| Formula | Symmetry | Theory | Remark | Result |
|---|---|---|---|---|
| Na$_2$Ni(SeO$_4$)$_2$·2H$_2$O | P$\bar{1}$ | r²SCAN+U | - | mean spins with what they induce (Ni) 2 μB |
| CrMg$_5$Se$_6$ | C2/m | DFT (r2SCAN) | - | mean spins with what they induce (Cr) 4 μB |
| MnZnSe$_2$ | R3m | DFT (r2SCAN) | - | mean spins with what they induce (Mn) 4.87 μB |
| TcMgLa$_2$O$_6$ | C2/m | DFT (r2SCAN) | - | mean spins with what they induce (Tc) 3 μB |
| CrBr$_2$Cl | C2/m | r²SCAN+U+rVV10 | - | mean spins with what they induce (Cr) 3 μB |
| SrAg$_2$TlF$_8$ | P2/m | DFT (r2SCAN) | - | mean spins with what they induce (Ag) 0.50 μB |
| CrSbF$_4$ | Pmn2$_1$ | r²SCAN+U | - | mean spins with what they induce (Cr) 3 μB |
| CuAs2O4 | P42/mbc | DFT (r2SCAN) | - | mean spins with what they induce (Cu) 1 μB |
| Ir$_3$MgCa$_2$ | P6$_3$/mmc | DFT (r2SCAN) | - | mean spins with what they induce (Ir) 0.16 μB |
| thortveitite-type Mn$_2$P$_2$O$_7$ | - | r²SCAN+U | - | mean spins with what they induce (Mn) 5 μB |
| IrY$_3$O$_7$ | Cmcm | DFT (r2SCAN) | - | mean spins with what they induce (Ir) 1.9 μB |
| NiFeGe$_4$ | I4/mcm | DFT (r2SCAN) | With all its spins parallel, the crystal lies 104 meV per spin above this order in r2SCAN, which is far less than in the model. So its spins don't follow the model, and none of these values can be relied on | mean spins with what they induce (Fe) 1.48 μB |
| V$_2$ZrMnO$_6$ | P1 | DFT (r2SCAN) | - | mean spins with what they induce (Mn) 4.88 μB |
| NiMg$_{14}$SrO$_{16}$ | P4/mmm | DFT (r2SCAN) | - | mean spins with what they induce (Ni) 1.94 μB |
| Co$_2$Ba$_2$CsF$_{11}$ | I$\bar{4}$m2 | r²SCAN+U | - | mean spins with what they induce (Co) 4 μB |
| MnInTeO6 | Pc | r²SCAN+U | - | mean spins with what they induce (Mn) 4 μB |
| GdKSiS$_4$ | P2$_1$ | r²SCAN+rVV10 | - | mean spins with what they induce (Gd) 7 μB |
| double perovskite In$_2$MnNiO$_6$ | - | r²SCAN+U | - | mean spins with what they induce (Ni) 2 μB; mean spins with what they induce (Mn) 3 μB |
| Gd$_2$EuTe$_4$ | P2/m | r²SCAN+U | - | mean spins with what they induce (Eu) 6.96 μB |
| VFr$_4$S$_4$ | P4$_2$/nmc | r²SCAN+rVV10 | - | mean spins with what they induce (V) 1 μB |
| GdBi2O4Br | P4/mmm | DFT (r2SCAN) | - | mean spins with what they induce (Gd) 7 μB |
| Li4RuSbO6 | C2 | DFT (r2SCAN) | - | mean spins with what they induce (Ru) 1 μB |
| Y7RuBr12 | R-3 | DFT (r2SCAN) | - | mean spins with what they induce (Ru) 0.10 μB |
| MnLaO$_3$ | C2/c | DFT (r2SCAN) | - | mean spins with what they induce (Mn) 3.98 μB |